DFT results

| formula | space group | theory | remark | formation energy from the elements [eV atom⁻¹] | experimental value |
|---|---|---|---|---|---|
| Ga6N4PAs | P3m1 | DFT (PBEsol) | - | -0.25 | - |
| SnRbP | R3m | HSE06 hybrid DFT | - | -0.35 | - |
| Zn₂Be₂SeS₃ | C2 | WC | doubtful: it includes the strain energy of another functional's geometry | -0.90 | - |
| Hg₂SiGeSe₂ | Pc | r2SCAN meta-GGA | doubtful: it relaxed to a cell whose proportions differ from the given one's by over 8% | -0.02 | - |
| ZnPb₃SeTe₃ | Amm2 | PET-OMAD-S (machine-learned potential) | - | -0.34 | - |
| Zn₃PdY₃Si₂ | P6̄2m | r²SCAN+rVV10 | doubtful: it includes the strain energy of another functional's geometry | -0.77 | - |
| BeHgCd₂S₄ | Pmm2 | r2SCAN meta-GGA | - | -0.72 | - |
| MgGeZn3O5 | Imm2 | SevenNet-l3i5 (machine-learned potential) | - | -1.50 | - |
| AgInGa4S4Se4 | P-42m | DFT-LDA | - | -0.59 | - |
| Pt2Pd2Te6SeS | Cm | rev-vdW-DF2 | - | -0.29 | - |
| Nb₂PdS₆ | C2/m | r²SCAN+SOC | doubtful: it includes the strain energy of another functional's geometry | -0.98 | - |
| Sn5GeSiC | Pm | optB88-vdW | doubtful: it includes the strain energy of another functional's geometry | 0.42 | - |
| LiZnP | P63mc | PET-OMAD-S (machine-learned potential) | - | -0.53 | - |
| CaCl2-type RuO2 | Pnnm | DFT (PBEsol) | - | -1.11 | RuO2 (tetragonal, P42/mnm): formation enthalpy = -305 kJ/mol (298 K) |
| Cu₄YSi₂ | I4/mmm | DFT (PBEsol) | - | -0.23 | - |
| BaInZn2Ge | Imm2 | AM05 | - | -0.34 | - |
| AlGaY₃N₅ | R3m | PET-OMat-S (machine-learned potential) | - | -1.13 | - |
| AlGa₄As₅ | I4̄m2 | r2SCAN meta-GGA | - | -0.49 | - |
| GeZr₂O₆ | Cm | DFT (PBEsol) | - | -2.76 | - |
| ZnBeTe₂ | Pmn2₁ | DFT (PBEsol) | - | -0.36 | - |
| K₂TeI₄ | I4/mmm | BEEF-vdW | - | -1.09 | - |
| GeSiC₃ | R3̄m | r²SCAN-L | doubtful: it includes the strain energy of another functional's geometry | 0.41 | - |
| Sn₂Pb₂S₃Te | Amm2 | r²SCAN+rVV10 | - | -0.56 | - |
| RhAgS₂ | R3m | DFT-LDA | doubtful: it includes the strain energy of another functional's geometry | -0.39 | - |
| Ga₂V₆C | Immm | PET-OMat-S (machine-learned potential) | - | -0.29 | - |
| IrKTe₂ | P6₃/mmc | HSE06 hybrid DFT | doubtful: it includes the strain energy of another functional's geometry | -0.70 | - |
| CaLa | P4/nmm | HSE06 hybrid DFT | doubtful: it includes the strain energy of another functional's geometry | 0.05 | - |
| VTi2Se4Te2 | C2/m | rVV10 | - | -0.78 | - |
| InAgPdBa | R3m | DFT (PBEsol) | - | -0.44 | - |
| Ti3RuCN3 | R3m | DFT-LDA | doubtful: it includes the strain energy of another functional's geometry | -1.38 | - |
| Sn₂GaAlZn₄Ba₂ | Amm2 | PET-OMat-S (machine-learned potential) | - | -0.37 | - |
| Cs2ScAlTe4 | C2 | mBEEF | - | -1.21 | - |